Calculations on $\mathrm{Sc_{La}}$ in A-La$_{2}$O$_{3}$ (charge -1, spin 1/2, about Cs symmetry, nucleus: La with 7 O at 2.39 to 2.84 Å, 3.75 Å from the atom with the most spin, mean of 2 alike) with hybrid DFT (HSE06) (remark: hardly checked against measurements for such a metal; the cell is far too small for this state; the orbital term is left out, and may be large; the isotropic part lacks core polarization) yield a lanthanum-139 principal hyperfine constant closest to zero of -5.08 MHz, an intermediate-magnitude principal value of the ¹³⁹La hyperfine tensor of -6.32 MHz and a largest-magnitude principal value of the HFC tensor A(¹³⁹La) of 12.5 MHz.